Computed values

Q: What does r²SCAN give for NaIn2Br3 (space group C2/m) (C2 order with 50% unlike pairs)?
A: The formation enthalpy is -1.16 eV per atom.

Task: estimate the LDA result for V2Sn2S3Se5 (space group P3m1, trigonal) (NM calculation).
Answer: average DOS within approximately ±0.4 eV of the Fermi level 0.614 states/eV per atom

Q: What does r²SCAN give for BaSrCa2Te8 (space group P422, tetragonal)?
A: The conduction-band effective mass is 0.43 m_e.

Q: What does LDA give for Ga5N3As2 (space group Cm, monoclinic) (remark: doubtful: it includes the strain energy of another functional's geometry)?
A: The formation enthalpy is -0.46 eV per atom.